Formula  Space group  Case  Method  Result
Ge, doped with 10^19.75 cm⁻³ Ga, grown at 800 °C  -  -  VASP (PBEsol with hybrid band edges)  log10 of the hole concentration in cm⁻³ 19.75; acceptor energy level 0.00817 eV; solute supersaturation Δμ -0.507 eV
orthorhombic YRhGe (101)  Pnma  -  r2SCAN  surface energy γ 1.2 J/m²
antifluorite Li₂Te  -  H interstitial (Hᵢ)  the study of a defect (r2SCAN, against HSE06's band edges, with one trapped carrier's self-interaction removed)  mid-gap defect formation energy in the most favourable chemical-potential limit 2.33 eV
1.15 µm of Al2Ga2As3P, doped to 1e15 cm⁻³  -  -  PBEsol  mixing energy relative to the binary end members 16.0 meV per atom